r2SCANh run on RbLaSSe in R3m, in the unit cell of CsLaSSe finished: calculated minimum direct band gap = 3.611 eV